RhPd₄Zn₅ (P4/mmm), uniaxially strained by +3% along [001]; LAK; density of states within about 0.2 eV of the Fermi energy 0.324 states/eV per atom